First-principles data

rev-vdW-DF2 run on adsorbed CH3NCHC(CH2)O on Ni–Si-terminated NiSi(010) (lattice constants ordered b < a < c) finished: C-N bond length of the adsorbed species = 1.46 angstrom